dissociation of adsorbed HF into adsorbed F and H on Si-terminated Mo$_{3}$Si(110) precovered with 17.7 F per nm², supercell area of 1.35 nm² | rev-vdW-DF2 (remark: this method missed its lab check on clean surfaces' barriers; the barrier may be too high, as the path starts above the reactants' lowest state; the surface itself rearranges; the layer rearranges into a higher form than its reference, and a lower one may exist) | transition-state energy referenced to the vapour-phase reactant: 1.81 eV | ΔΔE_TS (covered − clean, each vs. gas phase): 1.69 eV
the reaction Ru(C6H6)(chd)* → Ru(cyclo[CH2CHCHCHCHCH])(C6H6)* + H* on Al-terminated RuAl(100) precovered with 16.1 H per nm², 1.61 nm² cell, chd: 1,3-cyclohexadiene | RPBE//rev-vdW-DF2 (remark: any barrier to entering the layer is left out; DFT didn't follow the whole path) | transition-state energy referenced to the vapour-phase reactant: 2.08 eV
the reaction IrCp(CO)2* → IrCp(CO)* + CO* on Ir(111) precovered with 1.9 (Cp) per nm², 1.61 nm² cell | r2SCAN+rVV10//rev-vdW-DF2 (remark: the same calculation in rev-vdW-DF2 missed its lab check on clean surfaces' barriers; the layer has a lower arrangement that the search missed) | transition-state energy referenced to the vapour-phase reactant: -3.50 eV | ΔΔE_TS (covered − clean, each vs. gas phase): 0.28 eV
the reaction (CH3)2NNH2* → CH3N(CH2)NH2* + H* on Ru(0001) precovered with 2.9 PF3 per nm², 1.02 nm² cell | rev-vdW-DF2 (remark: this method missed its lab check on clean surfaces' barriers; any barrier to entering the layer is left out) | transition-state energy referenced to the vapour-phase reactant: -1.45 eV